DFT results

Cd3Te2Se [Imm2] was studied in r2SCAN+rVV10, where its compression modulus equals 46 GPa. orthorhombic Cs2GeTe3 [Cmc2_1] was studied in r2SCAN+rVV10, where its density ρ equals 3.90 g/cc, its energy above the convex hull of competing phases equals 134 meV/atom and its atomization energy per atom equals 2.87 eV per atom. Within r2SCAN, a hexagonal BaAuSb(10-12) slab [P6_3/mmc] is found to have a work function φ of 3.3 eV. Within r2SCAN0, triclinic BaRhHf7O16 [P1] is found to have an E_f of -3.5 eV per atom.